Task: estimate the DFT-LDA result for an AgZn4(110) slab (space group I4/m) (13.0 Å film).
Answer: work function 4.39 eV

Q: What does WC give for HfTiGe2Se8 (space group I-4)?
A: The density of states within about 0.4 eV of the Fermi level is 0.338 states/eV per atom.